Sn_In at the TiN(001)/InP(001) interface, 1.43×10¹⁴ per cm² | r²SCAN (remark: an idealized interface; this method failed its lab check on Si and Ge) | energy relative to the main interface site (in place of In, in the interior of InP) 0.55 eV | energy relative to the main interface site (in place of In, in the sixth atomic layer of InP) 0.43 eV | energy relative to the main interface site (in place of In, in the fourth atomic layer of InP) 0.24 eV | energy relative to the main interface site (in place of In, in the second atomic layer of InP) 0.00 eV
Pnnm CrB4 (100)/P6/mmm YGa2 (10-11) stack | r²SCAN+rVV10 | work of separation 4.06 J/m² | shortest distance across 2.37 Å | contact potential -0.33 eV
P4/nmm CuMnAs (001) contact on I-42m Cu2WS4 (001) | r²SCAN+rVV10 with HSE06 band edges (remark: this method failed a lab check: a barrier's change between two metals on one substrate) | electron barrier 0.51 eV | hole barrier 1.79 eV
R-3m CaCN2 (01-12)/Pm-3m SrTiO3 (100) interface | r²SCAN+rVV10 with HSE06 band edges | valence offset (film less substrate) 0.78 eV | conduction offset (film less substrate) 2.30 eV
I-42d CuAlTe2 (110)/P-4m2 InGaAs2 (100) [zincblende (110)] interface | r²SCAN+rVV10 (remark: not checked against measurements) | valence offset (film less substrate) 0.21 eV | conduction offset (film less substrate) 1.53 eV
I-42d AgInS2 (101)/I-42d CdSnP2 (101) interface, lattice match 2 | r²SCAN+rVV10 (remark: this method missed its lab check) | valence offset (film less substrate) -0.29 eV | conduction offset (film less substrate) -0.34 eV
P-4m2 AlInAs2 (112) [zincblende (110)]/R-3 Ba2BiSbO6 (11-20) stack | r²SCAN+rVV10 | work of separation 1.17 J/m² | shortest distance across 1.73 Å | interface dipole 0.65 eV
crystalline Sc on amorphous HfO2 | r²SCAN with HSE06 band edges (remark: a learned potential made the glass; doubtful) | hole barrier 4.547 eV
Pnma YFeO3(100) on Pnma YCrO3(100) | r²SCAN+rVV10 | work of separation 3.50 J/m² | shortest distance across 2.00 Å | interface dipole 0.01 eV
Fd-3m MgAl2O4(100) on C2/m Al2O3(100) | r²SCAN+rVV10 with HSE06 band edges | valence offset (film less substrate) -0.71 eV | conduction offset (film less substrate) -0.07 eV
CaTiO3 (100) (orthorhombic perovskite structure) with an Ag (001) overlayer | r²SCAN+rVV10 with HSE06 band edges | electron barrier 0.26 eV
ZrO2/MoNi interface | r²SCAN (remark: a learned potential made the glass) | work function of the parted electrode 4.280 eV | unrelaxed work of separation 2.533 J/m²
HfN0.19O1.71/GaN gate stack | r²SCAN with hybrid band edges (remark: a learned potential made the glass) | hole barrier 0.458 eV
P4/nmm BiOF (001)/P63/m Si3N4 (10-10) interface | r²SCAN+rVV10 with HSE06 band edges | valence offset (film less substrate) -1.29 eV
P-3m1 TiTe2 (0001)/R-3 CrI3 (0001) stack | r²SCAN+rVV10 | shortest distance across 3.81 Å | interface dipole 0.06 eV
P63/mmc Ti (0001)/Fm-3m MgS (100) stack | r²SCAN+rVV10 | shortest distance across 2.61 Å | interface dipole 2.41 eV